{"formula": "carbon solute at the Σ3[1-10](111) symmetrical tilt grain boundary in body-centered cubic tungsten", "case": "solute concentration at the boundary of 1 atom/0.70 nm²", "xc": "RPBE", "remark": "the same calculation in r2SCAN missed its lab check", "segregation energy at the most stable site, relative to an interstitial site in bulk W (negative = favorable segregation) [eV]": -2.89}